At the r2SCAN level, an O atom (bonded to 1 In, 1 Ga and 1 Zn; 3.42 Å from the defect) at interstitial H (charge -1; as a hydroxyl; nearest metals Ga at 2.5 Å, Ga at 2.7 Å, In at 2.7 Å, Ga at 3.3 Å and Zn at 3.3 Å) in amorphous InGaZnO4 of low density (5.24 g/cm³) (remark: not checked against measurements; a learned potential made the glass; metals trap two of the electrons, and in HSE06 such forms are almost never as stable as charge +1; includes a lasting rearrangement of the glass; without the cell's charged background, about 0.2 eV higher per unit of positive charge; with the core hole its sign may differ) shows an initial-state oxygen 1s core-electron binding energy minus its mean value in the film without defects of 0.20 eV and a change in the atom's initial-state O 1s binding energy on introducing the defect of -0.56 eV. According to r2SCAN, an O atom (bonded to 1 In and 3 Zn; 3.74 Å from the defect) at interstitial H (charge -1; as a hydroxyl; nearest metals In at 2.5 Å, Zn at 2.7 Å, In at 2.8 Å, In at 2.8 Å and In at 3.1 Å) in a-InGaZnO (In:Ga:Zn = 2:1:3) (remark: not checked against measurements; a learned potential made the glass; it may ionize in a larger cell; metals trap two of the electrons, and in HSE06 such forms are almost never as stable as charge +1; includes a lasting rearrangement of the glass; without the cell's charged background, about 0.2 eV higher per unit of positive charge; with the core hole its sign may differ) has an initial-state oxygen 1s core-electron binding energy minus its mean value in the film without defects of -0.12 eV and a change in the atom's initial-state O 1s binding energy on introducing the defect of 0.14 eV. According to r2SCAN, an O atom (bonded to 1 In, 2 Ga and 1 Zn; 3.00 Å from the defect) at interstitial H (charge -1; as H on metal; nearest metals Ga at 1.6 Å, Ga at 2.4 Å, Zn at 2.4 Å, Zn at 2.9 Å and In at 3.2 Å) in a-InGaZnO (In:Ga:Zn = 5:1:6) (remark: not checked against measurements; a learned potential made the glass; usually not the lowest form at this charge; without the cell's charged background, about 0.2 eV higher per unit of positive charge; with the core hole its sign may differ) has an initial-state oxygen 1s core-electron binding energy minus its mean value in the film without defects of 0.60 eV and a change in the atom's initial-state O 1s binding energy on introducing the defect of -0.20 eV. At the r2SCAN level, an O atom (bonded to 2 In and 1 Ga; 3.83 Å from the defect) at an O vacancy holding two H (charge 0; as two H on metals; the missing O was bonded to 1 In, 1 Ga and 2 Zn; nearest metals Zn at 1.9 Å, Ga at 1.9 Å, Zn at 2.2 Å, In at 2.8 Å and Ga at 3.4 Å) in a-InGaZnO (In:Ga:Zn = 3:1:2) (remark: not checked against measurements; a learned potential made the glass; with the core hole its sign may differ) shows an initial-state oxygen 1s core-electron binding energy minus its mean value in the film without defects of 0.41 eV and a change in the atom's initial-state O 1s binding energy on introducing the defect of 0.07 eV. According to r2SCAN, an O atom (neighbours Ga at 1.85 Å (which has 5 O), Zn at 1.91 Å (4 O), In at 2.13 Å (7 O)) in a-InGaZnO (In:Ga:Zn = 1:2:1) (sample 2, generated by quenching, no defect introduced) (remark: not checked against measurements; a learned potential made the glass) has an initial-state oxygen 1s core-electron binding energy minus its mean value in the film without defects of -0.68 eV. At the r2SCAN level, an O atom (bonded to 3 Ga; 3.86 Å from the defect) at interstitial H (charge +1; as a hydroxyl; nearest metals Ga at 2.4 Å, Zn at 2.5 Å, Zn at 2.5 Å, Ga at 2.7 Å and Ga at 2.8 Å) in amorphous Ga-Zn oxide (Ga:Zn = 2:1) (remark: not checked against measurements; a learned potential made the glass; without the cell's charged background, about 0.2 eV higher per unit of positive charge; with the core hole its sign may differ) shows an initial-state oxygen 1s core-electron binding energy minus its mean value in the film without defects of 0.36 eV and a change in the atom's initial-state O 1s binding energy on introducing the defect of 0.04 eV. At the r2SCAN level, an O atom (bonded to 2 Ga and 1 Zn; 3.75 Å from the defect) at interstitial H (charge -1; as a hydroxyl; nearest metals Zn at 2.6 Å, In at 2.6 Å, In at 2.7 Å, Ga at 3.0 Å and Ga at 3.1 Å) in a-InGaZnO (In:Ga:Zn = 1:3:2) (remark: not checked against measurements; a learned potential made the glass; metals trap two of the electrons, and in HSE06 such forms are almost never as stable as charge +1; without the cell's charged background, about 0.2 eV higher per unit of positive charge; with the core hole its sign may differ) shows an initial-state oxygen 1s core-electron binding energy minus its mean value in the film without defects of -0.09 eV and a change in the atom's initial-state O 1s binding energy on introducing the defect of 0.14 eV. At the r2SCAN level, an O atom (bonded to 3 In; 1.61 Å from the defect) at interstitial H (charge -1; as a hydroxyl; nearest metals In at 2.6 Å, In at 2.6 Å, In at 2.8 Å, In at 2.9 Å and In at 3.0 Å) in a-InGaZnO (In:Ga:Zn = 10:1:1) (remark: not checked against measurements; a learned potential made the glass; it may ionize in a larger cell; metals trap two of the electrons, and in HSE06 such forms are almost never as stable as charge +1; includes a lasting rearrangement of the glass; without the cell's charged background, about 0.2 eV higher per unit of positive charge; with the core hole its sign may differ) shows an initial-state oxygen 1s core-electron binding energy minus its mean value in the film without defects of 0.05 eV and a change in the atom's initial-state O 1s binding energy on introducing the defect of 0.27 eV. According to r2SCAN, an O atom (bonded to 3 Ga; 2.92 Å from the defect) at an O vacancy (charge +2; the missing O was bonded to 3 Ga; nearest metals Ga at 2.0 Å, Ga at 2.2 Å, Ga at 2.3 Å, Ga at 3.2 Å and Ga at 3.9 Å) in amorphous In-Ga oxide (In:Ga = 1:5) (remark: not checked against measurements; a learned potential made the glass; without the cell's charged background, about 0.2 eV higher per unit of positive charge; with the core hole its sign may differ) has an initial-state oxygen 1s core-electron binding energy minus its mean value in the film without defects of 0.11 eV and a change in the atom's initial-state O 1s binding energy on introducing the defect of 0.42 eV. According to r2SCAN, an O atom (bonded to 1 In, 2 Ga and 1 Zn; 3.56 Å from the defect) at interstitial H (charge +1; as a hydroxyl; nearest metals Ga at 2.4 Å, Zn at 2.5 Å, Ga at 3.2 Å, In at 3.3 Å and In at 3.6 Å) in a-InGaZnO (In:Ga:Zn = 1:1:2) (remark: not checked against measurements; a learned potential made the glass; without the cell's charged background, about 0.2 eV higher per unit of positive charge; with the core hole its sign may differ) has an initial-state oxygen 1s core-electron binding energy minus its mean value in the film without defects of 0.83 eV and a change in the atom's initial-state O 1s binding energy on introducing the defect of 0.04 eV. At the r2SCAN level, an O atom (bonded to 2 In and 2 Zn; 2.86 Å from the defect) at interstitial H (charge -1; as H on metal; nearest metals In at 2.0 Å, In at 2.0 Å, Zn at 2.4 Å, Zn at 2.8 Å and In at 3.6 Å) in a-InGaZnO (In:Ga:Zn = 5:1:3) (remark: not checked against measurements; a learned potential made the glass; usually not the lowest form at this charge; without the cell's charged background, about 0.2 eV higher per unit of positive charge; with the core hole its sign may differ) shows an initial-state oxygen 1s core-electron binding energy minus its mean value in the film without defects of 0.19 eV and a change in the atom's initial-state O 1s binding energy on introducing the defect of -0.03 eV. At the r2SCAN level, an O atom (bonded to 1 In and 2 Zn; to 1 In and 3 Zn without the defect; 2.35 Å from the defect) at interstitial H (charge -1; as a hydroxyl; nearest metals In at 2.6 Å, In at 2.7 Å, In at 2.7 Å, Zn at 2.9 Å and Zn at 3.1 Å) in a-InZnO (In:Zn = 1:1) (remark: not checked against measurements; a learned potential made the glass; metals trap two of the electrons, and in HSE06 such forms are almost never as stable as charge +1; includes a lasting rearrangement of the glass; without the cell's charged background, about 0.2 eV higher per unit of positive charge; with the core hole its sign may differ) shows an initial-state oxygen 1s core-electron binding energy minus its mean value in the film without defects of -0.18 eV and a change in the atom's initial-state O 1s binding energy on introducing the defect of -0.26 eV. At the r2SCAN level, an O atom (bonded to 3 In; 3.13 Å from the defect) at interstitial H (charge -1; as a hydroxyl; nearest metals In at 2.9 Å, In at 2.9 Å, In at 2.9 Å, In at 3.0 Å and In at 3.0 Å) in amorphous In2O3 (a-In2O3) (remark: not checked against measurements; a learned potential made the glass; it may ionize in a larger cell; metals trap two of the electrons, and in HSE06 such forms are almost never as stable as charge +1; includes a lasting rearrangement of the glass; without the cell's charged background, about 0.2 eV higher per unit of positive charge; with the core hole its sign may differ) shows an initial-state oxygen 1s core-electron binding energy minus its mean value in the film without defects of -0.49 eV and a change in the atom's initial-state O 1s binding energy on introducing the defect of -0.23 eV. At the r2SCAN level, an O atom (bonded to 4 In; 3.54 Å from the defect) at an O vacancy holding one H (charge -1; as H on metal; the missing O was bonded to 1 In and 2 Ga; nearest metals Ga at 1.8 Å, In at 2.1 Å, Ga at 2.7 Å, In at 3.2 Å and Zn at 3.3 Å) in a-InGaZnO (In:Ga:Zn = 2:1:1) (remark: not checked against measurements; a learned potential made the glass; it may ionize in a larger cell; metals trap two of the electrons, and in HSE06 such forms are almost never as stable as charge +1; includes a lasting rearrangement of the glass; without the cell's charged background, about 0.2 eV higher per unit of positive charge; with the core hole its sign may differ) shows an initial-state oxygen 1s core-electron binding energy minus its mean value in the film without defects of 0.10 eV and a change in the atom's initial-state O 1s binding energy on introducing the defect of 0.02 eV. According to r2SCAN, an O atom (bonded to 1 Ga and 2 Zn; 2.84 Å from the defect) at an O vacancy holding one H (charge -1; as H on metal; the missing O was bonded to 3 Ga; nearest metals Ga at 1.8 Å, Ga at 1.9 Å, Ga at 2.3 Å, Zn at 3.1 Å and Zn at 3.2 Å) in a-GaZnO (Ga:Zn = 1:1) (remark: not checked against measurements; a learned potential made the glass; metals trap two of the electrons, and in HSE06 such forms are almost never as stable as charge +1; without the cell's charged background, about 0.2 eV higher per unit of positive charge; with the core hole its sign may differ) has an initial-state oxygen 1s core-electron binding energy minus its mean value in the film without defects of -0.64 eV and a change in the atom's initial-state O 1s binding energy on introducing the defect of -0.29 eV. At the r2SCAN level, an O atom (bonded to 1 In, 1 Ga and 1 Zn; 3.01 Å from the defect) at interstitial H (charge -1; as H on metal; nearest metals Ga at 1.6 Å, In at 2.7 Å, Zn at 2.8 Å, In at 3.1 Å and Ga at 3.5 Å) in amorphous In-Ga-Zn oxide (In:Ga:Zn = 2:2:1) (remark: not checked against measurements; a learned potential made the glass; usually not the lowest form at this charge; includes a lasting rearrangement of the glass; without the cell's charged background, about 0.2 eV higher per unit of positive charge; with the core hole its sign may differ) shows an initial-state oxygen 1s core-electron binding energy minus its mean value in the film without defects of -0.62 eV and a change in the atom's initial-state O 1s binding energy on introducing the defect of 0.08 eV. According to r2SCAN, an O atom (bonded to 3 Ga; 2.19 Å from the defect) at interstitial H (charge -1; as H on metal; nearest metals Ga at 1.6 Å, Ga at 1.7 Å, Ga at 2.5 Å, Ga at 2.6 Å and Ga at 3.2 Å) in amorphous Ga2O3 (remark: not checked against measurements; a learned potential made the glass; usually not the lowest form at this charge; without the cell's charged background, about 0.2 eV higher per unit of positive charge; with the core hole its sign may differ) has an initial-state oxygen 1s core-electron binding energy minus its mean value in the film without defects of -0.11 eV and a change in the atom's initial-state O 1s binding energy on introducing the defect of -0.63 eV.